rev-vdW-DF2 gives TiSi(111) in Pnma, No. 62 (outer planes as cut: Ti/Si/Si/Ti at depths of 0.0/0.6/1.0/1.6 Å, axes: 6.5 × 3.6 × 5.0 Å) (remark: not checked against measurements) a surface energy of 2.45 J/m².

rev-vdW-DF2//r2SCAN+rVV10 gives the reaction MoO2Cl2 → MoO2Cl* + Cl* at a full inhibitor layer of (dimethylamino)trimethylsilane (bound by SiMe3(NMe2) → SiC5H14N* + ½ H2; 1.9 per nm²) on bare ruthenium(0001) (1.57 nm² supercell) (remark: not checked against measurements; a lower path may exist; the inhibitors move aside, over an unknown barrier; the top may be a constrained point on the way into the layer) a transition-state energy (relative to the separated reactants) of -0.40 eV.

ωB97M-V/SMD//B3LYP-D4 with 12 explicit outer waters gives the ligand-exchange equilibrium [ZrF3(OH)(H2O)4] + HF ⇌ [ZrF4(H2O)4] + H2O in water (remark: not checked against measurements, and ωB97M-V/SMD's mean absolute error on binding constants is 1.8 log units) a log10 of the equilibrium constant at 25 °C of 8.7 and a standard Gibbs energy of reaction at 25 °C of -49.9 kJ/mol.

r2SCAN on r2SCAN+rVV10 geometries gives an F atom (bonded to Si of the surface) of reacted hexafluorobutadiene (split into C4F5 (on N) and F (on Si)) on amorphous Si3N4 with 4.3 NH2 and 4.3 NH per nm² (coverage 0.86 per nm²) (remark: one small patch, and a learned potential made the glass; the surface is metastable, as it has a lower form; other products may be lower) a Bader charge of F (ground state) of -0.86 e, a Bader charge of F (with the core hole, counting its charge) of -0.05 e and an adsorbate's gain of Bader electrons with the core hole (which overstates the charge transfer) of 0.11.

B2GP-PLYP-D3(BJ)//ωB97X-D3(BJ) predicts that the gas-phase dissociative ionization e⁻ + AlMe(NCO) → Al(NCO)⁺ + CH3 + 2 e⁻ (remark: not checked against measurements) has a thermochemical threshold energy at 0 K of 10.51 eV.

LAK with a full core hole on r2SCAN geometries predicts that an O atom (neighbours Ga at 1.84 Å (which has 4 O), Zn at 1.92 Å (5 O), Zn at 1.95 Å (4 O)) in amorphous InGaZnO_x (In/Ga/Zn molar ratio 1/1/4) (quenched structure 3, no defects, broadening of 1 eV, energy axis shifted so the ZnO peak matches experiment) (remark: not checked against measurements; a learned potential made the glass) has a peak cross-section of the O K-edge absorption (1st of 3 peaks) of 0.90 Mb, a peak cross-section of the O K-edge absorption (2nd of 3 peaks) of 0.81 Mb and a peak cross-section of the O K-edge absorption (3rd of 3 peaks) of 0.43 Mb.

DFT-HSE06 gives O on S's site beside O on S's site in the same plane in free-standing monolayer 2H-MoS2 a most stable charge with Fermi level in mid gap of 0.00 e and an only stable charge of 0.00 e.

DFT-r2SCAN predicts that an In atom (bonded to 5 O; 3.47 Å from the defect) at an O vacancy holding one H (charge +1; as H on metal; the missing O was bonded to 1 In and 2 Zn; nearest metals Zn at 1.8 Å, Zn at 1.9 Å, In at 2.8 Å, Zn at 2.8 Å and Zn at 3.3 Å) in amorphous InGaZnO_x (In/Ga/Zn molar ratio 1/1/2) (remark: such values missed their lab check, which had only other elements; a learned potential made the glass) has a quadrupole coupling C_Q of ¹¹⁵In of 306 MHz and a field-gradient asymmetry η of 0.82.